Simulation summary

We ran PBEsol on In4AlGaP3As3 (Cm, No. 8) and found that its hole eff. mass (directional harmonic avg.) is 0.086 m₀ and its alloy formation enthalpy from the Cm parent compounds In4Ga2P3As3 and In4Al2P3As3 is 0.137 meV atom⁻¹.